Within LAK on r²SCAN geometries, an O atom (bonded to 1 In and 2 Zn; 3.33 Å from the defect) at interstitial H (charge -1; as H on metal; nearest metals Ga at 1.7 Å, Zn at 1.8 Å, Zn at 2.1 Å, Zn at 3.3 Å and Ga at 3.7 Å) in reduced-density amorphous InGaZnO₄ (ρ = 5.53 g cm⁻³) (remark: such values missed their lab check; a learned potential made the glass; usually not the lowest form at this charge; includes a lasting rearrangement of the glass) is found to have a ¹⁷O C_Q of 3.83 MHz.